DFT results

monolayer of MoS2, then modified (S replaced by 2 O: 11.5 per nm²), recoil ejection of MoO4 from the surface, outward normal recoil on the MoO4 moiety as a whole, bridging ligands shared with neighbours included, surface coordination 2 Mo-O/3 O-Mo, Mo 1.85 Å down from the highest atom, 1.40 nm² surface cell, 0 K
functional: r2SCAN molecular dynamics
remark: not checked against measurements; it passes close to another atom; the threshold for a recoil of one of its atoms alone could be quite different
recoil ejection threshold for Mo leaving as MoO3: 23.4 eV

hydroxylated MgO(111), with 13.1 bridging OH per nm², recoil ejection of H from the surface, H recoil perpendicular to and away from the surface, outermost site, 1 H–O surface bond, cell area 0.91 nm², 0 K
functional: r2SCAN molecular dynamics
remark: not checked against measurements
threshold energy for recoil ejection: 5.50 eV
E_th(recoil)/E_removal(frozen atoms): 1.03

AlN(0001), with NH2 on three in four of the top Al atoms and NH3 on the rest, then modified (NH2 replaced by F: 1.0 per nm²), recoil ejection of F from the surface, F atom 0.80 Å below the topmost atom, with 1 F-Al bond to the surface, recoil along the outward surface normal, 1.00 nm² cell, 0 K
functional: r2SCAN molecular dynamics
remark: not checked against measurements; it probably comes clear as an ion, and the cost of making it neutral is counted
threshold energy for recoil ejection: 8.74 eV
E_th(recoil)/E_removal(frozen atoms): 1.18

amorphous SiO2 with 2.1 OSiMe3 and 2.1 OH per nm², recoil ejection of Si(CH3)3 from the surface, kick along the outward normal to the group Si(CH3)3 as a whole, which has 1 Si-O bond to the surface and whose Si lies 2.09 Å below the highest atom, 1.45 nm² cell at 0 K
functional: r2SCAN molecular dynamics
remark: not checked against measurements; a learned potential made the glass; the threshold for a recoil of one of its atoms alone could be quite different
threshold energy for recoil ejection: 11.4 eV
E_th(recoil)/E_removal(frozen atoms): 1.88

reconstruction of clean monoclinic HfO2(001) in which 2 F were then put in place of O at 2.8 per nm², recoil ejection of HfF3 from the surface, outward-normal kick to the whole HfF3 group incl. shared ligands, 4 Hf-O and 3 F-Hf bonds to the surface, Hf 1.60 Å below the highest atom, 1.06 nm² cell, 0 K
functional: r2SCAN molecular dynamics
remark: not checked against measurements; may be off, as the trajectory didn't conserve energy well; the threshold for a recoil of one of its atoms alone could be quite different
threshold energy for recoil ejection: 29.4 eV
E_th(recoil)/E_removal(frozen atoms): 1.80

fluorinated bixbyite Y2O3(111) bearing 3.1 F per nm² in bridging sites, recoil ejection of O from the surface, PKA: O with 3 O–Y bonds to the surface, depth from topmost atom: 0.55 Å, direction: outward normal, cell: 1.94 nm², temperature: 0 K
functional: r2SCAN molecular dynamics
remark: not checked against measurements
threshold energy for recoil ejection: 10.4 eV
E_th(recoil)/E_removal(frozen atoms): 1.08

uncovered alpha-Al2O3(0001) surface, recoil ejection of O from the surface, θ = 50° from the outward normal, φ random over open azimuths, O with 3 O-Al surface bonds sitting 0.14 Å beneath the highest atom, 1.37 nm² cell, T = 0 K
functional: r2SCAN molecular dynamics
remark: not checked against measurements
threshold energy for recoil ejection: 14.4 eV
E_th(recoil)/E_removal(frozen atoms): 1.53

(100) germanium substrate, originally bare with buckled dimers in a p(2×2) pattern, that has taken up 9.4 × 10¹⁴ F atoms cm⁻², recoil ejection of GeF from the surface, collective outward surface-normal kick of GeF, 2 Ge-Ge and 2 Ge-F substrate bonds, Ge 1.73 Å below the highest atom, 1.28 nm² cell, 0 K
functional: r2SCAN molecular dynamics
remark: this method missed its lab check on differences between elements' cohesive energies; the threshold for a recoil of one of its atoms alone could be quite different
threshold energy for recoil ejection: 5.72 eV
E_th(recoil)/E_removal(frozen atoms): 1.10

bare tetragonal SrTiO3(001), TiO2-ended, recoil ejection of O from the surface, kick along the outward normal to the O atom, which has 2 O-Sr and 2 O-Ti bonds to the surface and is outermost, 1.21 nm² cell at 0 K
functional: r2SCAN molecular dynamics
remark: not checked against measurements
threshold energy for recoil ejection: 9.96 eV
E_th(recoil)/E_removal(frozen atoms): 1.13